Pb₂SnCa (space group P4/mmm) was studied in PBEsol+D3(BJ), where its computed E_g equals 0.00 eV.
A nanosheet of MoSTe was studied in HSE06@PBE (remark: doubtful), where its CBM depth below vacuum equals 4.40 eV.
MgZnO2 (space group Fd-3m) was studied in DFT (PBE), where its computed E_g equals 3.00 eV. As measured, Mg0.5Zn0.5O (alloy) has a band gap of 4.5 eV (film).
Within PET-MAD-S 1.6 (machine-learned potential), TaWHfC₃ (space group P3̄m1) (15 GPa) is found to have a volume of 10.7 Å3/atom.
Ni₃Y (space group Pm3̄m) was studied in PET-OMat-S (machine-learned potential), where its lowest optical phonon frequency at Γ (imaginary shown as negative) equals 96.12 cm⁻¹.
A nanosheet of ordered Sn₀.₅Ge₀.₅Bi₂Te₄ (in-plane uniaxial ε = -1%, ⊥ shortest lattice translation) was studied in DFT (PBEsol), where its energy relative to the unstrained structure equals 0.591 meV per atom and its σ_2D (uniaxial, tensile positive) equals -0.753 N/m.
β-Si3N4 (space group P63/m) (-3% uniaxial strain along [1-100]) was studied in vdW-DF-cx, where its harmonic mean of the directional hole effective masses equals 0.975 m_e, its energy relative to the unstrained structure equals 8.739 meV per atom and its uniaxial stress σ (positive in tension) equals -8.544 GPa.
Within PBE+U, Cr2Sb3Nb3O14 (space group R-3m) is found to have a unit-cell edge length a of 7.051 Å and a lattice constant c of 18.44 Å.